Computed values

gaseous LaCl2(OSiMe3), name: dichloro(trimethylsiloxo)lanthanum; ωB97M-V without VV10//ωB97X-D3(BJ) (remark: not checked against measurements); α_iso (static, electronic) 20.4 Å3